{"formula": "tetragonal (P42/nmc) ZrO2 with Al on 3.12% of the cation sites and H on 1.56% of the anion sites", "case": "stress-free, one quasi-random Zr31AlO63H cell", "xc": "r²SCAN+rVV10", "effective coordination number of H": 2.8, "d_mean(H), bond length [Å]": 2.099}